HSE gives V_O with 2 added Cl near the a-SiO$_{2}$/a-InGaZnO$_{4}$ interface (distance from interface 1 into the amorphous InGaZnO$_{4}$: 1.3 Å) (remark: one site in one model; a lower structure may be missing; includes a wider rearrangement of the stack; not checked against measurements) an E$_{B}$ (positive = exothermic binding) from 2 atomic Cl, same charge +2 on both sides of the reaction of 1.99 eV, a total detachment energy of 2 Cl to free atoms, Fermi level at the valence band edge of amorphous InGaZnO$_{4}$ of 1.99 eV and an E$_{bind}$(2 Cl) referenced to free atoms, positive for binding, at E$_{F}$ = midgap of a-InGaZnO$_{4}$ of 1.99 eV.